Compound & Space group & System & experiment & Theory & Result \\
\hline
tetragonal CaGaAlTe₄ & I4̄ & - & - & r2SCAN+rVV10 & shear modulus μ 9 GPa; Young's modulus 25 GPa \\
K2BaGa4Si8Te24 & P422 & - & - & r2SCAN+rVV10 & shear modulus μ 10 GPa; Young's modulus 24 GPa \\
tetragonal MgCuGe (112) surface & P4/nmm & - & - & r²SCAN & workfunction 4.35 eV \\
monoclinic Rb₃Lu₂Sc₇Te₁₂ & C2/m & - & - & r2SCAN+rVV10 & shear modulus μ 26 GPa; Young's modulus 65 GPa \\
rhombohedral NiW₄S₈ & R3m & - & - & r²SCAN & atomic volume 17.4 Å3/atom \\
triclinic CsSnSe₂S & P1̄ & - & - & r2SCAN+rVV10 & magnetization M 0.00 μ_B/atom \\
Mo4S35 & P-1 & - & - & HSE & calculated minimum direct band gap 2.01 eV \\
B27 TiSi & - & - & density = 4.21 g/cm³ (X-ray) & r²SCAN & crystal density 4.28 g/cm³; decomposition energy (negative if stable) -45 meV per atom; cohesive energy of the solid 5.47 eV atom⁻¹; density of states at the Fermi level 0.24 per eV per atom \\
Pd33Se4 & Amm2 & - & - & r2SCAN+rVV10 & Wulff-shape surface energy Σγ_hkl A_hkl/ΣA_hkl 0.94 J m⁻²; Wulff area fraction of the main facet family 64 %; flatness of the Wulff construction 3.35; particle elongation (Gibbs–Wulff construction) 1.04; 5 nm particle formation energy 0.095 eV atom⁻¹ \\
cubic HfTe₃O₈ & Ia3̄ & - & - & r²SCAN & calculated energy gap 4.41 eV \\
tetragonal ZnBeO₂ & P4₁2₁2 & - & - & HSE & heat of formation -2.15 eV atom⁻¹ \\
gamma-brass Cu₅Zn₈ (411) surface & - & - & - & r²SCAN & E_surf 1.47 J m⁻² \\
trigonal Pt₈Sn & P3̄1m & - & - & r²SCAN & crystal density 19.72 g/cm³; cohesive energy of the solid 5.57 eV atom⁻¹; density of states at the Fermi level 1.127 per eV per atom \\
cubic Y₈Ru₃Pt₂₁ & Fm3̄m & - & - & r²SCAN & crystal density 15.49 g/cm³; decomposition energy (negative if stable) 92 meV per atom; cohesive energy of the solid 6.26 eV atom⁻¹; density of states at the Fermi level 0.55 per eV per atom \\
tetragonal In₁₂Ga₄BiP₁₅ & P4̄m2 & - & - & r²SCAN & magnetization M 0.00 μ_B/atom \\
monoclinic VO₂F·H₂O & Pc & - & - & r2SCAN+rVV10 & bulk modulus 43 GPa \\
orthorhombic TiAl & Pmma & - & - & r²SCAN & atomic volume 16.1 Å3/atom \\
MnTa3Se6 & P6322 & (0001) surface & - & r2SCAN+rVV10 & workfunction 3.92 eV \\
monoclinic ordered Mg₀.₇₅Zn₁.₂₅HfO₄ & P2 & - & - & revTPSS & calculated minimum direct band gap 3.05 eV \\
trigonal Nd₆Mg₃GeSe₁₄ (21̄1̄1) surface & P3 & - & - & r²SCAN & E_surf 0.62 J m⁻² \\
orthorhombic K₅SbSe₄ & Cmc2₁ & - & - & HSE06+D3 & calculated energy gap 1.93 eV \\
tetragonal Zr₂TiN₃ & I4/mmm & - & - & r²SCAN & heat of formation -1.89 eV atom⁻¹ \\
orthorhombic Sc₄ZrN₅ & Cmmm & - & - & r²SCAN & crystal density 4.93 g/cm³; decomposition energy (negative if stable) 0 meV per atom; cohesive energy of the solid 6.75 eV atom⁻¹; density of states at the Fermi level 0.13 per eV per atom \\
tetragonal Ti₃Al & I4/mmm & - & Ti3Al (α2, DO19, P63/mmc): density = 4.3 g/cm³ & r²SCAN & crystal density 4.22 g/cm³; decomposition energy (negative if stable) 26 meV per atom; density of states at the Fermi level 0.73 per eV per atom \\